Simulation summary

1. Zr$_{2}$Ag$_{2}$Al [I4/mmm, no. 139]: r2SCAN meta-GGA D$_{calc}$ 7.37 g cm⁻³, formation energy with respect to competing phases 163 meV atom⁻¹, cohesive energy (E$_{coh}$) 4.25 eV/atom, density of states at the Fermi level 0.30 per eV per atom